DFT results

[DD-PBE0 on HSE06 geometries] baddeleyite (zirconium(IV) oxide), Ru atom occupying a Zr lattice site (Ru(Zr)), charge 0, spin 1, about C1 symmetry, nucleus: Ru with 6 O at 1.89 to 2.17 Å, part of the defect and with the most spin (remark: not checked against measurements): C_Q(¹⁰¹Ru) = 180 MHz